Crystal	System	Functional	Remark	Result
gas-phase reaction TaF2(OH)3 → TaF2(OH)2 + OH	-	r2SCAN-D4//PBE0-D3(BJ)	not checked against measurements	reaction enthalpy for bond cleavage at 298 K 476.1 kJ mol⁻¹
gas-phase reaction TiCl(OiPr)3 → TiCl(OiPr)2 + OiPr	-	ωB97M-V//PBE0-D3(BJ)	not checked against measurements; unsure, as CCSD(T) disagrees	reaction enthalpy for bond cleavage at 298 K 387.1 kJ mol⁻¹; free energy change ΔG for the reaction at 298 K, 1 bar 329 kJ mol⁻¹; free energy change ΔG for the reaction at 500 K, 1 bar 287 kJ mol⁻¹; free energy change ΔG for the reaction at 700 K, 1 bar 245 kJ mol⁻¹
gas-phase reaction Bi(OSiMe3)3 → Bi(OSiMe3)2 + OSiMe3	-	r2SCAN-D4//PBE0-D3(BJ)	not checked against measurements	reaction enthalpy for bond cleavage at 298 K 338.1 kJ mol⁻¹
gas-phase reaction CH2 → CH + H	-	ωB97M(2)//PBE0-D3(BJ)	-	reaction enthalpy for bond cleavage at 298 K 427.5 kJ mol⁻¹
gas-phase reaction WOF4(OMe2) → WOF4 + Me2O	-	ωB97M-V//PBE0-D3(BJ)	this method missed its lab check	reaction enthalpy for bond cleavage at 298 K 88.7 kJ mol⁻¹; free energy change ΔG for the reaction at 298 K, 1 bar 43 kJ mol⁻¹; free energy change ΔG for the reaction at 500 K, 1 bar 12 kJ mol⁻¹; free energy change ΔG for the reaction at 700 K, 1 bar -19 kJ mol⁻¹
gas-phase reaction As(OSiMe3)3 → As(OSiMe3)2 + OSiMe3	-	ωB97M-V//PBE0-D3(BJ)	not checked against measurements	reaction enthalpy for bond cleavage at 298 K 398.6 kJ mol⁻¹; free energy change ΔG for the reaction at 298 K, 1 bar 335 kJ mol⁻¹; free energy change ΔG for the reaction at 500 K, 1 bar 290 kJ mol⁻¹; free energy change ΔG for the reaction at 700 K, 1 bar 246 kJ mol⁻¹
gas-phase reaction Al(NHMe)3 → Al(NHMe)2 + NHMe	-	ωB97M-V//PBE0-D3(BJ) in PySCF	not checked against measurements	reaction enthalpy for bond cleavage at 298 K 421.0 kJ mol⁻¹
gas-phase reaction IrCp(chd) → IrCp + chd	chd: 1,3-cyclohexadiene	ωB97M(2)//PBE0-D3(BJ)	not checked against measurements	reaction enthalpy for bond cleavage at 298 K 499.6 kJ mol⁻¹